Simulation summary

triclinic B7Ca9F2Li5O21 in P1, no. 1 by r2SCAN meta-GGA -> energy of formation -3.03 eV/atom
rock-salt CoO in Fm-3m by r2SCAN meta-GGA -> calculated band gap 0.86 eV